cesium iodate (Pmn2_1) by r2SCAN -> elastic stiffness constant C11 46.4 GPa, elastic stiffness constant C12 17.3 GPa, elastic stiffness constant C13 9.6 GPa, elastic stiffness constant C22 38.7 GPa, elastic stiffness constant C23 13.7 GPa, elastic stiffness constant C33 41.4 GPa
Ti3CuO (Cmcm) by r2SCAN -> elastic stiffness constant C44 84.9 GPa, elastic stiffness constant C55 94.8 GPa, elastic stiffness constant C66 110 GPa
Cu3Ga3Te4Se2 (Cc) by r2SCAN+rVV10 -> elastic stiffness constant C44 33.1 GPa, elastic stiffness constant C55 25.6 GPa, elastic stiffness constant C66 25.4 GPa, elastic stiffness constant C15 -0.3 GPa, elastic stiffness constant C25 10.3 GPa, elastic stiffness constant C35 -10.1 GPa
RbLi6BiO6 (R-3m) by r2SCAN -> elastic stiffness constant C11 160 GPa, elastic stiffness constant C12 62.9 GPa, elastic stiffness constant C13 40.5 GPa, elastic stiffness constant C33 194 GPa, elastic stiffness constant C44 54.2 GPa, elastic stiffness constant C14 12.8 GPa
hafnium titanate (P2/c) by r2SCAN -> elastic stiffness constant C11 467 GPa, elastic stiffness constant C12 129 GPa, elastic stiffness constant C13 157 GPa, elastic stiffness constant C22 202 GPa, elastic stiffness constant C23 150 GPa, elastic stiffness constant C33 458 GPa
MgAg2Al2 (C2/m) by r2SCAN -> elastic stiffness constant C11 164 GPa, elastic stiffness constant C12 70.3 GPa, elastic stiffness constant C13 43.7 GPa, elastic stiffness constant C22 137 GPa, elastic stiffness constant C23 69.1 GPa, elastic stiffness constant C33 105 GPa
wadeite-type Rb2TiSi3O9 by r2SCAN -> elastic stiffness constant C11 146 GPa, elastic stiffness constant C12 22.8 GPa, elastic stiffness constant C13 49.5 GPa, elastic stiffness constant C33 198 GPa, elastic stiffness constant C44 48.4 GPa
Sc2AlVO6 (R3) by r2SCAN+U -> elastic stiffness constant C11 351 GPa, elastic stiffness constant C12 191 GPa, elastic stiffness constant C13 122 GPa, elastic stiffness constant C33 276 GPa, elastic stiffness constant C44 17.3 GPa, elastic stiffness constant C14 21.4 GPa
Sc6N5 (C2/m) by r2SCAN -> elastic stiffness constant C11 356 GPa, elastic stiffness constant C12 83.1 GPa, elastic stiffness constant C13 78.0 GPa, elastic stiffness constant C22 364 GPa, elastic stiffness constant C23 78.4 GPa, elastic stiffness constant C33 375 GPa
PtAg6Au (P4/mmm) by r2SCAN -> elastic stiffness constant C11 155 GPa, elastic stiffness constant C12 111 GPa, elastic stiffness constant C13 111 GPa, elastic stiffness constant C33 154 GPa, elastic stiffness constant C44 54.9 GPa, elastic stiffness constant C66 54.0 GPa
ZrNi4Al3 (R-3m) by r2SCAN -> elastic stiffness constant C11 280 GPa, elastic stiffness constant C12 106 GPa, elastic stiffness constant C13 126 GPa, elastic stiffness constant C33 169 GPa, elastic stiffness constant C44 76.0 GPa, elastic stiffness constant C14 -17.8 GPa
AuAsO4 (C2/c) by r2SCAN -> elastic stiffness constant C11 75.6 GPa, elastic stiffness constant C12 21.5 GPa, elastic stiffness constant C13 32.0 GPa, elastic stiffness constant C22 23.6 GPa, elastic stiffness constant C23 23.9 GPa, elastic stiffness constant C33 69.4 GPa
β-nickel diarsenide by r2SCAN -> elastic stiffness constant C44 55.1 GPa, elastic stiffness constant C55 91.8 GPa, elastic stiffness constant C66 87.4 GPa
Sc3Pd4 (R-3) by r2SCAN -> elastic stiffness constant C15 0.6 GPa
Sc3Au4In (P4/mmm) by r2SCAN -> elastic stiffness constant C11 161 GPa, elastic stiffness constant C12 61.3 GPa, elastic stiffness constant C13 106 GPa, elastic stiffness constant C33 132 GPa, elastic stiffness constant C44 50.4 GPa, elastic stiffness constant C66 22.4 GPa
ScNiSn (Pnma) by r2SCAN -> elastic stiffness constant C11 156 GPa, elastic stiffness constant C12 54.1 GPa, elastic stiffness constant C13 67.9 GPa, elastic stiffness constant C22 176 GPa, elastic stiffness constant C23 123 GPa, elastic stiffness constant C33 181 GPa
LaMgAu2Ga (I-4m2) by r2SCAN (remark: elastically unstable) -> elastic stiffness constant C11 84.6 GPa, elastic stiffness constant C12 93.9 GPa, elastic stiffness constant C13 75.7 GPa, elastic stiffness constant C33 108 GPa, elastic stiffness constant C44 33.3 GPa, elastic stiffness constant C66 23.0 GPa
CuScW2O8 (P-1) by r2SCAN -> elastic stiffness constant C11 207 GPa, elastic stiffness constant C12 59.7 GPa, elastic stiffness constant C13 118 GPa, elastic stiffness constant C22 149 GPa, elastic stiffness constant C23 84.7 GPa, elastic stiffness constant C33 267 GPa
RhTe6Cl3 (R-3c) by r2SCAN+rVV10 -> elastic stiffness constant C11 41.6 GPa, elastic stiffness constant C12 12.9 GPa, elastic stiffness constant C13 14.0 GPa, elastic stiffness constant C33 60.8 GPa, elastic stiffness constant C44 4.8 GPa, elastic stiffness constant C14 5.9 GPa
V2Rh5Pt (Amm2) by r2SCAN -> elastic stiffness constant C44 151 GPa, elastic stiffness constant C55 106 GPa, elastic stiffness constant C66 104 GPa
InGaSe3 (Cc) by r2SCAN+rVV10 -> elastic stiffness constant C11 62.1 GPa, elastic stiffness constant C12 20.7 GPa, elastic stiffness constant C13 21.1 GPa, elastic stiffness constant C22 57.5 GPa, elastic stiffness constant C23 11.3 GPa, elastic stiffness constant C33 81.9 GPa
Cs3AlGe2O7 (C2/c) by r2SCAN -> elastic stiffness constant C11 53.8 GPa, elastic stiffness constant C12 24.2 GPa, elastic stiffness constant C13 26.0 GPa, elastic stiffness constant C22 46.3 GPa, elastic stiffness constant C23 14.8 GPa, elastic stiffness constant C33 79.8 GPa
C2H8Cl2CoN4S2 (Cc) by r2SCAN+rVV10 -> elastic stiffness constant C46 -0.6 GPa
CrO(PO4) (Pnma) by r2SCAN+U -> elastic stiffness constant C11 48.4 GPa, elastic stiffness constant C12 28.6 GPa, elastic stiffness constant C13 10.4 GPa, elastic stiffness constant C22 210 GPa, elastic stiffness constant C23 24.8 GPa, elastic stiffness constant C33 53.0 GPa